Zr2FeCo3 in P63/mmc / DFT (PBE) / enthalpy of formation: -0.31 eV/atom
NaCuS in P4/nmm / r2SCAN+rVV10 / enthalpy of formation: -0.76 eV/atom
rutile MoO2 in P42/mnm / r2SCAN+U / enthalpy of formation: -2.05 eV/atom; vs lab value: formation enthalpy -130 kcal/mol (tetragonal, TiO2 type, 298 K)
U2Ta6N7 in Fm-3m / DFT (r2SCAN) / enthalpy of formation: -1.16 eV/atom